First-principles data

amorphous Si3N4 with 4.3 NH2 and 4.3 NH per 100 Å² of surface, reaction N-H* + Ru(EtCp)(dmpd) → N-Ru(dmpd)* + EtCpH (Ru(EtCp)(dmpd) = (2,4-dimethylpentadienyl)(ethylcyclopentadienyl)ruthenium) at a full inhibitor layer of acetic acid (bound by AcOH + NH2* → C2H3O2* + NH3; 4.3 per nm²), 1.16 nm² surface unit cell by r2SCAN+rVV10 (remark: a spectator ligand has slipped on or left its metal; one patch of a glass that a learned potential made; the slab has a lower form) -> Bader partial charge on the reacting N atom in the transition-state structure -2.10 e, Bader partial charge on the reacting H atom in the transition-state structure -0.01 e, Bader partial charge on the reacting Ru atom in the transition-state structure 0.93 e, Bader partial charge on the reacting C atom in the transition-state structure -0.09 e
gas-phase dissociative ionization e⁻ + SiMeI2 → SiMeI + I⁺ + 2 e⁻ by r2SCAN-D4//ωB97X-D3(BJ) (remark: not checked against measurements) -> 0 K thermochemical limit for the reaction 12.62 eV
gaseous Ta(SiMe3)Cl4⁻, doublet, anion of: tetrachloro(trimethylsilyl)tantalum by ωB97X-D3(BJ) -> zero-point energy 3.164 eV
orthorhombic ZrSi (Cmcm, no. 63), 0.2 atomic percent excess zirconium by PBEsol + transition-state theory with r2SCAN vibrations (remark: the same calculation in r2SCAN missed its lab check on diffusion in compounds; a lower path may exist) -> local Arrhenius slope −k_B ∂ln D/∂(1/T) at 300 °C for net-transport, non-tracer D of whole formula units along a 4.40 eV, base-10 logarithm of the formula-unit diffusion coefficient for net, non-tracer transport parallel to a, in cm²/s, at 100 °C -61.1, base-10 logarithm of the formula-unit diffusion coefficient for net, non-tracer transport parallel to a, in cm²/s, at 300 °C -40.4, base-10 logarithm of the formula-unit diffusion coefficient for net, non-tracer transport parallel to a, in cm²/s, at 400 °C -34.6
reaction Al(C2H5)3* → Al(C2H5)2* + C2H5* on Al-terminated RuAl(100) precovered with 1.9 tmm per nm², 1.07 nm² cell, tmm: trimethylenemethane by RPBE//rev-vdW-DF2 (remark: the barrier may be too high, as the path starts above the reactants' lowest state; the reactant is unbound in this method, so this means little) -> forward barrier E_a,fwd, referenced to the adsorbed reactant 1.01 eV
polar orthorhombic (Pca21) HfO2 with Ca on 3.12% of the cation sites and compensating vacancies on 1.56% of the O sites, (001) film at 0% biaxial strain, one quasi-random Hf31CaO63 cell, uniform polarization reversal with oxygen crossing the cation planes, through Pbcm by r2SCAN+rVV10 (remark: this method missed its lab check; real films switch at far lower fields) -> E_c (intrinsic, max. path slope, forward) 18.5 MV/cm, E_c (intrinsic, max. path slope, backward) 18.5 MV/cm
the reaction ScCl3* + Al* → ScCl2* + AlCl* on Al/Sc-terminated Al3Sc(111) by r2SCAN+rVV10//rev-vdW-DF2 (remark: this method puts whole depositions too far uphill) -> reaction energy at infinite separation of the adsorbed species 0.68 eV
O-site N in amorphous In-Zn mixed oxide ([In]:[Zn] = 1:3), charge 0, with N bonded to Zn at 1.95 Å, Zn at 1.96 Å, Zn at 2.01 Å, In at 2.07 Å by r2SCAN meta-GGA (remark: a learned potential made the glass) -> AIM charge q(N) of that atom -1.32 e
W(110) with adsorbed SiF4 and no other surface species or termination layer, non-dissociative adsorption, θ = 0.88 nm⁻² by vdW-DF2 (remark: the same calculation in r2SCAN+rVV10 missed its lab check; partly dissociated, with a bond stretched by over 18%; at best metastable, as a reacted form is lower in r2SCAN+rVV10) -> adsorption energy (negative if bound) -0.31 eV
gaseous CaF, name: calcium monofluoride by ωB97M-V//ωB97X-D3(BJ) (remark: not checked against measurements) -> VIE 5.78 eV, first adiabatic ionization energy 5.73 eV, vertical EA 0.96 eV, AEA 0.99 eV, anion VDE 1.01 eV
A-type La2O3, scandium-on-lanthanum substitution (ScLa), lowest-energy configuration for each charge state by DD-r2SCAN (remark: not checked against measurements) -> lowest principal elastic dipole moment at charge 0 (positive sign: defect expands the lattice) -8.0 eV, intermediate eigenvalue of the elastic dipole tensor in charge state 0 (positive for lattice expansion) -8.0 eV, maximum eigenvalue of the elastic dipole tensor P_ij for q = 0 (positive = expansive) -2.1 eV
gaseous ZnEtCl⁻, doublet, anion of: chloro(ethyl)zinc by ωB97X-D3(BJ) -> Zn(center)–C(ligand) distance 2.045 Å, R_Zn–Cl 2.320 Å, angle subtended at Zn by C and Cl 115 °
monoclinic Hf0.5Zr0.5O2 (P21/c) alloyed with Ce at 12.5% of the metal sites, coherent with the (111) plane of the polar phase at +2% biaxial strain, in its own most stable orientation, one SQS supercell (Hf14Zr14Ce4O64) by r2SCAN+rVV10 -> effective coordination of O atoms 3.3, average bond distance of O to its bonded neighbors 2.147 Å
amorphous indium zinc oxide with an atomic In:Zn ratio of 1:2, O atom (bonded to 1 In and 3 Zn at 1.99 to 2.20 Å) (the lower in coupling of 2 such), pristine, quenched model 1 by r2SCAN with semicore states (remark: such values missed their lab check; a learned potential made the glass) -> ¹⁷O quadrupole coupling constant (C_Q) 2.39 MHz
aqueous oxidation of the Si-Si bond of Si(OH)-Si at a corner of a ten-atom cage cut from silicon and capped with H, as on a (111) face (a cluster model of silicon) by HO2⁻, 3 additional explicit water molecules, 1 M etchant, stepwise oxidation by LC-ωPBE-D3(BJ)/SMD//B3LYP-D4 (remark: this method missed its lab check) -> Gibbs free energy of the reactant complex relative to the separated reactants at 25 °C -6.8 kJ/mol, relative Gibbs energy of TS1 (Si-O formation, 25 °C, separated reactants taken as zero) 33.2 kJ/mol, free energy ΔG of the reaction intermediate referenced to infinitely separated reactants (adduct, 25 °C) 19.6 kJ/mol, ΔG(25 °C) for separated reactants → TS2 (Si–Si and O–O cleavage with Si–O formation and H transfer) 44.2 kJ/mol, Gibbs free energy change from the separated reactants to the product complex at 25 °C -496.9 kJ/mol
HfO2/SiO2/Si(001) stack with La doping in the dielectric, O atom (bonded to 2 Si at 1.64 Å with an angle of 136°; 3.5 Å from the defect's centre; 0.9 Å into the amorphous SiO2 from the Si/SiO2 interface at the channel's lower face) at a Si dangling bond (backed by three Si) (charge +1; 0.9 Å into the Si from the Si/SiO2 interface at the channel's lower face) in a stack by HSE06 ΔSCF (remark: atoms' shifts narrowly missed their lab check; one small model of the interface) -> O 1s binding energy shift with respect to the same atom without the defect 0.35 eV
Y2Zn17 (R-3m), r2SCAN structure by r2SCAN with spin–orbit coupling -> ballistic conductance per unit area across the (0001) plane 0.387 ×10¹⁵ S/m², ballistic conductance per unit area across the (10-10) plane 0.380 ×10¹⁵ S/m², ballistic conductance per unit area across the (11-20) plane 0.375 ×10¹⁵ S/m², ballistic conductance per unit area across the (10-11) plane 0.387 ×10¹⁵ S/m²
GeCl4 on the Si(100)-(2×1):Cl surface, one Cl on every dimer atom, non-dissociative adsorption, θ = 0.85 nm⁻² by r2SCAN+rVV10 -> slab deformation energy 0.00 eV, ΔE_def of the adsorbate 0.00 eV, E_int between the deformed adsorbate and surface -0.30 eV, non-local dispersion part of the adsorption energy -0.22 eV, change in vibrational zero-point energy (ZPE) due to adsorption 0.01 eV, highest adsorbate harmonic frequency 449 cm⁻¹
intermediate 1 in the scission of the Si-Ge bond of SiGe (cluster model Si(GeH3)3-GeH3) by the HF2⁻ anion in an aqueous medium, 3 further explicit waters, etchant at 1 mol/L, associative path; at this point: adduct by ωB97M-V/SMD//B3LYP-D4 -> WBI(Si–Ge_leaving) 0.95, IAO-derived charge of the silicon center 0.32 e, IAO partial charge of the leaving germanium atom 0.23 e, Wiberg index of the Si–F bond just formed 0.24
N3≡Ga• dangling bond near the Al2SiO5/GaN(0001) interface, 0.9 Å into the GaN from interface 1, the Ga face, (0001), of GaN against Al2SiO5, total charge 0, reaction: Ga• + H2 → Ga-H + H by LC-ωPBE (remark: one path at one site in one model; the end was held apart, and is no minimum; the released atom ends up bonded, not free; not checked against measurements) -> reverse barrier 0.17 eV, reaction energy ΔE_r (E_FS − E_IS) 0.34 eV
Y(Hf) substitutional point defect at the 180° domain wall with (010) wall plane in FE orthorhombic Pca2_1 Hf0.5Zr0.5O2, same tetragonal pattern in both domains, no polar-layer offset, cation species alternating by plane along [001], defect charge -1, site (0, 0, 0) of the nonpolar parent cell, wall area per defect 53 Å², wall moving by the shift-inside path (O stays within its cation tetrahedron) by PBEsol on r2SCAN+rVV10 geometries (remark: not checked against measurements) -> activation energy for motion of an equal area of pristine domain wall 0.127 eV
amorphous phase of Na2Si2O5, reaction Si-O + H2O → Si-OH + H-O of one molecule with one Si-O bond, local environment of one typical 1.63 Å bond: 4 O around the attacked Si, 2 Si and 1 Na around the leaving O, whose remaining bonds make 117° and 122° with that bond by r2SCAN+rVV10 (remark: barely checked against measurements; a learned potential made the glass; other bonds change too; probably about 0.2 eV too low, to judge by coupled cluster on molecules; the search is unsure in glasses with a metal; the highest of 2 saddles; includes the molecule's move from another atom, where it may react more easily; a higher saddle may lie on the way) -> activation energy E_a from the lowest-energy pre-reaction state at the bond 2.15 eV
elementary step acac* + CH3CH2OH* -> Hacac* + CH3CH2O* on the Mo(110) surface, Hacac: acetylacetone (enol), acac: acetylacetonate by harmonic transition-state theory on RPBE//rev-vdW-DF2 (remark: a lower minimum lies just before the saddle) -> log10 of the forward rate constant in site⁻¹ s⁻¹ at 200 °C and unit coverages 9.1, log10 of the forward rate constant in site⁻¹ s⁻¹ at 300 °C and unit coverages 9.6, log10 of the forward rate constant in site⁻¹ s⁻¹ at 400 °C and unit coverages 10.0
monoclinic HfO2 (P2_1/c, no. 14), rhenium-on-hafnium substitution (ReHf), total spin moment of 2 μB in the +1 charge state and 3 μB in the 0 charge state by r2SCAN meta-GGA (remark: a lower electronic state was found; from an extrapolated curve; such barriers missed their lab check, and real ones can be far lower) -> classical barrier to electron trapping by the defect in charge state +1, from configuration-coordinate curves 0.11 eV
interstitial H near the interface of SiO2 on Si0.5Ge0.5(001) strained to Si, z = 8.4 Å into Si0.5Ge0.5 from interface 1, at charge +1 1 Ge and 1 Si neighbours, at charge -1 1 Si neighbours by HSE06 hybrid DFT (remark: one site in one model; a metastable level; this method missed its lab check) -> defect level above the Si0.5Ge0.5 VBM for a change of charge from +1 to 0 with atoms frozen in the initial-state geometry 0.60 eV, energy gained by relaxing the defect in charge state 0 from the geometry of charge state +1 0.08 eV, defect level above the Si0.5Ge0.5 VBM for a change of charge from 0 to +1 with atoms frozen in the initial-state geometry 0.45 eV, energy gained by relaxing the defect in charge state +1 from the geometry of charge state 0 0.07 eV, mass-weighted distortion ΔQ (+1/0) 1.5 amu^½ Å
gaseous IrCp(CO)(CNMe), name: carbonyl(cyclopentadienyl)(methyl isocyanide)iridium by ωB97M-V//ωB97X-D3(BJ) -> carbon 2p content of the orbital vacated by vertical electron removal 49 %, iridium 5d content of the orbital vacated by vertical electron removal 33 %, nitrogen 2p content of the orbital vacated by vertical electron removal 8 %, oxygen 2p content of the orbital vacated by vertical electron removal 6 %, √⟨r²⟩ of the orbital emptied upon vertical ionization 2.2 Å
Si2H6 on Si-terminated C54-TiSi2(111) by r2SCAN+rVV10//rev-vdW-DF2 (remark: the same calculation in rev-vdW-DF2 missed its lab check; some starts fell apart, so it may be short-lived) -> adsorption energy E_ads (negative = bound) -0.60 eV, energy of formation from SiH4(g) and H2(g) -0.48 eV
gas-phase reaction SiH3(NMe2) + H2O → SiH3(OH) + HNMe2 by r2SCAN-D4//PBE0-D3(BJ) (remark: not checked against measurements; the barrier from the reactants' complex may be much higher) -> ΔH^‡ at 298 K for one step, referenced to isolated reactants 49.4 kJ/mol
interstitial H in amorphous InGaZnO4, 168-atom sample no. 4, Fermi level at the conduction band minimum, against ½H2 by DD-PBE0 (remark: a learned potential made the glass; not checked against measurements) -> ΔE_f of the most stable configuration among the sites, q = +1 -0.74 eV, formation energy of the charge -1 defect at its most stable site, with only hydrides counted in the -1 state 0.25 eV
wet-etch step in which HF in water breaks the Ge-Si bond of the SiGe cluster model Ge(SiH3)F2-SiH3, direct reaction in 1 M etchant without forming an adduct, 3 extra explicit solvent waters by LC-ωPBE-D3(BJ)/SMD//B3LYP-D4 (remark: this method missed its lab check; ωB97M-V's barriers for Ge and SiGe are far above those from measured etch rates) -> Gibbs free energy barrier at 25 °C (largest rise from the reactants or any preceding minimum) 173.2 kJ/mol, log10 of the Eyring rate constant per bond (s⁻¹) at 25 °C and 1 M etchant -17.5
α-cristobalite SiO2(101) with 4.9 single silanols per nm², reaction O-Sn(NMe2)3* + NH2 → O-Sn(NMe2)2(NMeCH2)* + NH3 (hydrogen abstraction by a radical; following O-H* + Sn(NMe2)4 → O-Sn(NMe2)3* + HNMe2; the grafted Sn is bonded to one O of the surface), 1.63 nm² cell by rev-vdW-DF2//r2SCAN+rVV10 (remark: not checked against measurements; a lower path may exist; depends on whether the radical takes a hydrogen bond) -> activation barrier from the adsorbed state -0.04 eV, energy of the transition state above the separated reactants -0.32 eV, backward barrier from the adsorbed products 1.10 eV, max(E_j − E_i) over all states i and later states j of the reaction path, including the desorbed state 0.50 eV
a Ge dangling bond (backed by two Ge and one Si) near the interface of SiO2 on relaxed Si0.25Ge0.75(001), 0.5 Å into the Si0.25Ge0.75 from interface 2, total charge 0, reaction: Ge• + H2O → Ge-OH + H by r2SCAN meta-GGA (remark: one path at one site in one model; the released atom ends up bonded, not free; not checked against measurements) -> barrier for the forward reaction 1.41 eV, reverse barrier 0.84 eV, reaction energy ΔE_r (E_FS − E_IS) 0.57 eV